We ran BLYP on hexagonal Zr3IrCoNiAl3 in P-6, #174 (+3.6% biaxial strain in the (0001) plane) and found that its electronic DOS in a window of about ±0.2 eV centered on the Fermi energy is 0.502 states/eV per atom.
We ran DFT (PBEsol) on tetragonal samarium bismuth oxide Sm2BiO2 in I4/mmm, #139 and found that its electronic DOS in a window of about ±0.2 eV centered on the Fermi energy is 3.367 states/eV per atom, its spin polarisation in the vicinity of the Fermi level is 96.09 % and its maximum spin magnetic moment on a single atom is 5.140 Bohr magnetons.